First-principles data

NaSbP₂O₈ (C2/m) was studied in r²SCAN, where its heat of formation equals -2.12 eV per atom.

Rb2LiPdBr6 (R-3m) was studied in r2SCAN+rVV10, where its heat of formation equals -1.29 eV per atom.

Within r2SCAN+rVV10, DyNaFr₂I₆ (Fm-3m) is found to have a heat of formation of -1.67 eV per atom.

MnCo3 (P-6m2) was studied in r²SCAN, where its heat of formation equals 0.13 eV per atom.

Within r2SCAN+rVV10, La6Ge2SeS3 (C2/m) is found to have a heat of formation of -1.97 eV per atom.

Within r2SCAN+rVV10, C4H7N3O2 (P21/c) is found to have a heat of formation of -0.44 eV per atom.

Within r²SCAN, Ni₂ScLaP₂ (P-3m1) is found to have a heat of formation of -1.26 eV per atom.

Within r2SCAN+rVV10, ZrCuKTeS₂ (Cmcm) is found to have a heat of formation of -1.28 eV per atom.

Within r²SCAN, Sn₃AlPt₄Y₂ (P-4m2) is found to have a heat of formation of -0.91 eV per atom.

Within r2SCAN+U, TiFeSr₂O₆ (Fm-3m) is found to have a heat of formation of -2.81 eV per atom.

Rb₆Cl₅F (C2/m) was studied in r2SCAN+rVV10, where its heat of formation equals -2.36 eV per atom.

Within r²SCAN, NiMo₅V₆ (Immm) is found to have a heat of formation of -0.12 eV per atom.

Within r²SCAN, Ca3Ni2In7 (Cmmm) is found to have a heat of formation of -0.41 eV per atom.

Within r²SCAN, Li2SrZn2Ge2 (R-3m) is found to have a heat of formation of -0.51 eV per atom.

Within r2SCAN+U+rVV10, Rb3Ag2CrCl9 (P-3m1) is found to have a heat of formation of -1.51 eV per atom.

C₄H₈N₃O₃P (P2₁) was studied in r2SCAN+rVV10, where its heat of formation equals -0.58 eV per atom.

Within r2SCAN+rVV10, Ni₂Ac₂Br (R-3m) is found to have a heat of formation of -0.85 eV per atom.

Within r²SCAN, AuPt₆Ni (P4/mmm) is found to have a heat of formation of -0.02 eV per atom.

Fe (R-3m) was studied in r²SCAN, where its heat of formation equals 0.14 eV per atom.

Within r²SCAN, Tl2P2S6 (Immm) is found to have a heat of formation of -0.42 eV per atom.

NaAcC₂O₆ (Pmc2₁) was studied in r²SCAN, where its heat of formation equals -2.33 eV per atom.

Within r²SCAN, Rh₁₂Y₂Sb₇ (P-3) is found to have a heat of formation of -0.61 eV per atom.

MnTmKTe₃ (Cmcm) was studied in r2SCAN+rVV10, where its heat of formation equals -1.27 eV per atom.

Ir₂La₆AsSe₃ (C2/m) was studied in r2SCAN+rVV10, where its heat of formation equals -1.70 eV per atom.